According to PBE, P2Pb2O7 (space group Fd-3m) (remark: doubtful) has an electronic density of states near the Fermi level (within about 0.4 eV) of 0.299 states/eV per atom.

According to RPBE, the titanium hafnium niobium oxide TiHf2NbO8 (space group P2) (remark: doubtful: the average over energy may be far from the value at the Fermi level itself, and can even change the other way) has an electronic density of states near the Fermi level (within about 0.4 eV) of 0.308 states/eV per atom and a DOS spin polarization near EF of 67.39 %.

At the r2SCAN level, the indium copper oxide InCu3O2 (space group Pmma) (at 8 GPa) shows an electronic density of states near the Fermi level (within about 0.4 eV) of 0.137 states/eV per atom.

According to r²SCAN+rVV10, TaWSe4 (space group P-3m1) (-0.5% biaxial strain in the (0001) plane) has an electronic density of states near the Fermi level (within about 0.4 eV) of 0.337 states/eV per atom.